{"compound": "corundum (alumina)", "system": "missing aluminum atom (v_Al), charge -1, spin 1, about C1 symmetry, nucleus: O with 3 Al at 1.76 to 1.86 Å, 2.82 Å from the atom with the most spin", "method": "HSE06 hybrid DFT", "¹⁷O HFC principal value Aii (lowest in magnitude) [MHz]": 0.32, "¹⁷O HFC principal value Aii (second largest in magnitude) [MHz]": 0.79, "¹⁷O HFC principal value Aii (greatest in magnitude) [MHz]": -5.36, "A_iso^core(¹⁷O) [MHz]": 1.56}
{"compound": "alpha-quartz silica", "system": "platinum interstitial (Pt_i), charge +1, spin 1/2, about C2 symmetry, nucleus: O with 2 Si at 1.63 to 1.64 Å, 2.52 Å from the atom with the most spin, mean of 2 alike", "method": "HSE06 hybrid DFT", "¹⁷O HFC principal value Aii (lowest in magnitude) [MHz]": -23.9, "¹⁷O HFC principal value Aii (second largest in magnitude) [MHz]": -24.0, "¹⁷O HFC principal value Aii (greatest in magnitude) [MHz]": -49.7, "A_iso^core(¹⁷O) [MHz]": 6.46}
{"compound": "magnesium oxide", "space_group": "Fm-3m", "system": "complex formed by the hydrogen interstitial and the hydrogen interstitial (H_i–H_i), charge -1, spin 1/2, about D2h symmetry, nucleus: O with 6 Mg at 2.05 to 2.19 Å and 1 H at 2.21 Å, 2.21 Å from the atom with the most spin, mean of 4 alike", "method": "HSE06 hybrid DFT", "remark": "this charge is never the stable one", "¹⁷O HFC principal value Aii (lowest in magnitude) [MHz]": -45.3, "¹⁷O HFC principal value Aii (second largest in magnitude) [MHz]": -45.3, "¹⁷O HFC principal value Aii (greatest in magnitude) [MHz]": -67.9, "A_iso^core(¹⁷O) [MHz]": 5.41}
{"compound": "tetragonal rutile tin dioxide", "system": "nitrogen at the oxygen position (N_O), charge 0, spin 1/2, about C2v symmetry, nucleus: O with 3 Sn at 2.05 to 2.08 Å, 3.21 Å from the atom with the most spin, mean of 2 alike", "method": "HSE06 hybrid DFT", "¹⁷O HFC principal value Aii (lowest in magnitude) [MHz]": 1.95, "¹⁷O HFC principal value Aii (second largest in magnitude) [MHz]": 2.09, "¹⁷O HFC principal value Aii (greatest in magnitude) [MHz]": 2.81, "A_iso^core(¹⁷O) [MHz]": -0.36}
{"compound": "baddeleyite-type hafnium oxide", "system": "complex formed by titanium at the hafnium position and a missing oxygen atom (Ti_Hf–v_O), charge 0, spin 1, on the O site with 3 Hf at a mean 2.08 Å, about C1 symmetry, nucleus: O with 4 Hf at 2.10 to 2.30 Å, 6.01 Å from the atom with the most spin", "method": "HSE06 hybrid DFT", "¹⁷O HFC principal value Aii (lowest in magnitude) [MHz]": -5.03, "¹⁷O HFC principal value Aii (second largest in magnitude) [MHz]": -5.04, "¹⁷O HFC principal value Aii (greatest in magnitude) [MHz]": -6.80, "A_iso^core(¹⁷O) [MHz]": 0.34}
{"compound": "IGZO", "space_group": "P2/m", "system": "complex formed by aluminum at the gallium position and a missing zinc atom (Al_Ga–v_Zn), Ga and Zn ordered in rows, charge -1, spin 1/2, about C1 symmetry, nucleus: O with 1 Ga at 1.90 Å and 1 Zn at 1.99 Å, with the most spin", "method": "HSE06 hybrid DFT", "remark": "this charge is never the stable one", "¹⁷O HFC principal value Aii (lowest in magnitude) [MHz]": 78.3, "¹⁷O HFC principal value Aii (second largest in magnitude) [MHz]": 79.4, "¹⁷O HFC principal value Aii (greatest in magnitude) [MHz]": -301, "A_iso^core(¹⁷O) [MHz]": 109}
{"compound": "bixbyite In2O3", "space_group": "Ia-3", "system": "Fe on In's site, charge +2, spin 3/2, on the In site with 6 O at a mean 2.18 Å, about S6 symmetry, nucleus: O with 4 In at 2.10 to 2.27 Å, 4.04 Å from the atom with the most spin, mean of 6 alike", "method": "HSE06 hybrid DFT", "¹⁷O HFC principal value Aii (lowest in magnitude) [MHz]": -0.50, "¹⁷O HFC principal value Aii (second largest in magnitude) [MHz]": -1.14, "¹⁷O HFC principal value Aii (greatest in magnitude) [MHz]": -2.08, "A_iso^core(¹⁷O) [MHz]": 0.42}
{"compound": "B4 zinc oxide", "system": "complex formed by a missing zinc atom and the hydrogen interstitial (v_Zn–H_i), charge 0, spin 1/2, about C1 symmetry, nucleus: O with 3 Zn at 2.00 to 2.01 Å, with the most spin", "method": "HSE06 hybrid DFT", "¹⁷O HFC principal value Aii (lowest in magnitude) [MHz]": 69.8, "¹⁷O HFC principal value Aii (second largest in magnitude) [MHz]": 70.1, "¹⁷O HFC principal value Aii (greatest in magnitude) [MHz]": -299, "A_iso^core(¹⁷O) [MHz]": 106}
{"compound": "tetragonal strontium titanate", "space_group": "I4/mcm", "system": "copper at the titanium position (Cu_Ti), charge -1, spin 1, about C1 symmetry, nucleus: O with 1 Ti at 1.93 Å, 1 Cu at 1.97 Å and 4 Sr at 2.68 to 2.75 Å, 1.97 Å from the atom with the most spin, mean of 3 alike", "method": "HSE06 hybrid DFT", "remark": "some of the distortion may be the host's own", "¹⁷O HFC principal value Aii (lowest in magnitude) [MHz]": -18.1, "¹⁷O HFC principal value Aii (second largest in magnitude) [MHz]": -18.1, "¹⁷O HFC principal value Aii (greatest in magnitude) [MHz]": -56.4, "A_iso^core(¹⁷O) [MHz]": 10.3}
{"compound": "β-gallium oxide", "system": "zinc at the gallium position (Zn_Ga), charge 0, spin 1/2, on the Ga site with 4 O at a mean 1.84 Å, about Cs symmetry, nucleus: O with 3 Ga at 1.84 to 1.92 Å, 2.78 Å from the atom with the most spin, mean of 2 alike", "method": "HSE06 hybrid DFT", "¹⁷O HFC principal value Aii (lowest in magnitude) [MHz]": 1.25, "¹⁷O HFC principal value Aii (second largest in magnitude) [MHz]": 1.32, "¹⁷O HFC principal value Aii (greatest in magnitude) [MHz]": -10.6, "A_iso^core(¹⁷O) [MHz]": 3.00}
{"compound": "HZO", "space_group": "Pc", "system": "copper at the hafnium position (Cu_Hf), polar orthorhombic phase, Hf and Zr in alternate (001) planes, charge -1, spin 1, about C1 symmetry, nucleus: O with 1 Cu at 2.09 Å, 1 Hf at 2.13 Å and 2 Zr at 2.13 to 2.25 Å, 2.09 Å from the atom with the most spin", "method": "HSE06 hybrid DFT", "¹⁷O HFC principal value Aii (lowest in magnitude) [MHz]": -11.0, "¹⁷O HFC principal value Aii (second largest in magnitude) [MHz]": -11.6, "¹⁷O HFC principal value Aii (greatest in magnitude) [MHz]": -47.6, "A_iso^core(¹⁷O) [MHz]": 9.97}
{"compound": "alpha-quartz germanium dioxide", "space_group": "P3121", "system": "oxygen divacancy (v_O–v_O), charge -1, spin 1/2, about C2 symmetry, nucleus: O with 2 Ge at 1.71 to 1.83 Å, 1.83 Å from the atom with the most spin, mean of 2 alike", "method": "HSE06 hybrid DFT", "¹⁷O HFC principal value Aii (lowest in magnitude) [MHz]": -4.35, "¹⁷O HFC principal value Aii (second largest in magnitude) [MHz]": 6.64, "¹⁷O HFC principal value Aii (greatest in magnitude) [MHz]": 6.88, "A_iso^core(¹⁷O) [MHz]": 2.68}
{"compound": "anatase titanium dioxide", "space_group": "I41/amd", "system": "magnesium at the titanium position (Mg_Ti), charge -1, spin 1/2, about C2v symmetry, nucleus: O with 2 Ti at 2.07 Å and 1 Mg at 2.18 Å, with the most spin", "method": "HSE06 hybrid DFT", "remark": "this charge is never the stable one", "¹⁷O HFC principal value Aii (lowest in magnitude) [MHz]": 80.6, "¹⁷O HFC principal value Aii (second largest in magnitude) [MHz]": 82.5, "¹⁷O HFC principal value Aii (greatest in magnitude) [MHz]": -310, "A_iso^core(¹⁷O) [MHz]": 112}